First-principles data

Pd$_8$SbP$_2$(100) slab (No. 12), 7.1 Å slab | HSE06 | calculated band gap 0.00 eV
AgBr$_3$(11-20) slab (No. 166), 4.2 Å slab | HSE06 | calculated band gap 2.34 eV
TaSiP(100) slab (No. 129), 5.1 Å slab | HSE06 | calculated band gap 0.00 eV
Mg8Ag6Sn, (10-11) film, about 13 Å thick (on the ordered crystal's own axes) | HSE12s | calculated band gap 0.00 eV
ordered Ba$_2$Zn$_{0.5}$Cd$_{0.5}$AsSb (No. 8) | HSE06 | calculated band gap 0.76 eV
CoNbGe$_2$(100) slab (No. 129), 5.5 Å slab | HSE06 | calculated band gap 0.00 eV
Y$_2$VAsO$_8$ (No. 119) | PBEsol | calculated band gap 3.43 eV
SrNiSi$_2$(11-20) slab (No. 160), 9.7 Å slab | HSE06 | calculated band gap 0.00 eV
TaNi$_2$Si$_2$ (No. 69) | LAK | calculated band gap 0.00 eV
TiSnS4 (P21/c), (001) surface, 6.1 Å film | r2SCAN (remark: doubtful: the cells may differ in a second way, such as a distortion that only some of them made, so their differences needn't come from the stated change) | calculated band gap 1.24 eV
BaCdOPo(11-20) slab (No. 186), 4.5 Å slab | r²SCAN+D4 | calculated band gap 2.42 eV
MgY$_2$Ga$_2$(100) slab (No. 127), 11.0 Å slab | r2SCAN | calculated band gap 0.00 eV